Computed values

formula, symmetry, case, functional, remark, result
single Mn adatom at a close-packed step of Rh(100), -, -, transition-state theory on r²SCAN+rVV10 with PBEsol's prefactor, this method missed its lab check on barriers; the program warned about an electronic state; the slab's magnetism may be an artefact, rate per path of descending the step by a hop (25 °C) 7.2e-06 s⁻¹; rate per path of descending the step by a hop (100 °C) 0.027 s⁻¹; rate per path of descending the step by a hop (250 °C) 310 s⁻¹; rate per path of descending the step by a hop (400 °C) 55000 s⁻¹
wurtzite GaN, "P6_3mc, #186", "B substituting for Ga paired with Ca substituting for Ga (B_Ga–Ca_Ga), charge 0, spin 1/2, about Cs symmetry, nucleus: Ca with 4 N at 2.22 to 2.29 Å, part of the defect, 3.14 Å from the atom with the most spin", DD-PBE0 on HSE06 geometries, -, quadrupole coupling eQVzz/h of ⁴³Ca -1.74 MHz; net spin on the atom (in its Voronoi cell) 0.000 electrons
SnO2 glass, -, "reaction Sn-O + H2O → Sn-OH + H-O of one molecule with one Sn-O bond, for one representative 2.22 Å Sn–O bond, attacked Sn coordinated by 7 O, leaving O by 3 Sn, at 113° and 139° to the breaking bond", r²SCAN+rVV10, "barely checked against measurements; a learned potential made the glass; other bonds change too; probably about 0.2 eV too low, to judge by coupled cluster on molecules; the search is unsure in glasses with a metal; the attacked bond doesn't fully break", activation barrier (from the molecule's lowest state beside the bond) 1.36 eV
gaseous GaH, -, name: gallium monohydride, G0W0@ωB97X-D3(BJ)//ωB97X-D3(BJ), not checked against measurements, "binding energy of occupied level 2 (counted from the highest, with levels of like energy grouped) 13.7 eV; binding energy of occupied level 3 (counted from the highest, with levels of like energy grouped) 26.5 eV"
Cl-covered RuAl(110) (1.0 Cl/nm² on the terrace), -, "etch step *RuCl3 + *Cl → RuCl4(g) (the Ru is an adatom, and takes Cl from the terrace), 1.00 nm² slab cell", r²SCAN+rVV10, a structure isn't fully relaxed; r2SCAN+rVV10's magnetism here may be an artefact; the open-shell product is less sure, zero-point correction to the reaction energy (to the separated products) -0.05 eV
4H-SiC, -, "native C interstitial paired with a native C interstitial (C_i–C_i), total spin moment of 0 μB in the +2 charge state and 1 μB in the +1 charge state", DD-r²SCAN, "from an extrapolated curve; such barriers missed their lab check, and real ones can be far lower", classical capture barrier from the configuration-coordinate curves (electron capture at charge +2) 2.25 eV
MoSi2, I4/mmm, "Mg migration by the vacancy mechanism, on Si's site, paired with a vacancy of Si, rich limits set by the pure elements or spontaneous vacancies, ignoring other compounds", RPBE on r²SCAN geometries, the same calculation in r2SCAN missed its lab check; may not be converged with the cell's size; diffusion in real samples may be far faster, activation energy of diffusion with equilibrium vacancies (Mo-rich) 2.31 eV; activation energy of diffusion with equilibrium vacancies (Si-rich) 3.00 eV
amorphous In-Ga oxide (In:Ga = 1:2), -, "In atom (bonded to 5 O; 2.63 Å from the defect) at interstitial H (charge -1; as a hydroxyl; nearest metals Ga at 2.4 Å, Ga at 2.4 Å, Ga at 2.5 Å, In at 2.6 Å and Ga at 3.1 Å)", LAK on r²SCAN geometries, "such values missed their lab check, which had only other elements; a learned potential made the glass; metals trap two of the electrons, and in HSE06 such forms are almost never as stable as charge +1; includes a lasting rearrangement of the glass", quadrupole coupling C_Q of ¹¹⁵In 74 MHz
a-GaZnO (Ga:Zn = 5:1), -, "Ga atom (neighbours O at 1.79, 1.82, 1.89 and 1.90 Å; nearest metal Ga at 2.89 Å; 4.61 Å from the defect) at an O vacancy with two H 2.3 and 2.4 Å away (charge +1; as H2; the missing O was bonded to 3 Ga; the metals nearest to the vacant site are Ga at 1.7 Å, Ga at 2.6 Å, Ga at 2.8 Å, Ga at 2.9 Å and Ga at 3.4 Å)", HSE06 on r²SCAN geometries, not checked against measurements; a learned potential made the glass; this method's Ga and In couplings were 30 to 70% too small in two measured radicals; the isotropic part lacks core polarization; this form is never the stable one in HSE06, isotropic ⁶⁹Ga hyperfine coupling 19.1 MHz; principal ⁶⁹Ga hyperfine value (smallest in size) 18.4 MHz; principal ⁶⁹Ga hyperfine value (middle in size) 18.7 MHz; principal ⁶⁹Ga hyperfine value (largest in size) 20.3 MHz
Sb_3/NH-TiN(111) (full NH layer on the next N sites), -, "minimum-energy configuration found, non-reacted with the surface", DFT-PBEsol, the same calculation in r2SCAN+rVV10 missed its lab check; the intact adatom is only metastable; an idealized termination, binding energy per atom against isolated adatoms (positive if bound) 1.16 eV; energy to detach one atom as an isolated adatom 1.91 eV
amorphous In-Zn oxide (In:Zn = 5:1), -, "O atom (bonded to 3 In; 3.85 Å from the defect) at interstitial H (charge +1; as a hydroxyl; nearest metals Zn at 2.5 Å, In at 2.6 Å, In at 2.7 Å, In at 2.9 Å and In at 3.1 Å)", DFT-r2SCAN, such values missed their lab check; a learned potential made the glass, quadrupole coupling C_Q of ¹⁷O 2.27 MHz; field-gradient asymmetry η 0.68
the reaction IrF6* → IrF5* + F* on Ir(211) precovered with 7.3 NH per nm², -, 1.09 nm² cell, harmonic transition-state theory on rev-vdW-DF2, "this method missed its lab check on clean surfaces' barriers; the layer rearranges into a higher form than its reference, and a lower one may exist; may be too fast, as any rise to the separated fragments isn't counted", "log10 of the reaction probability per collision from the gas (300 °C, if the layer doesn't block it) 0.0"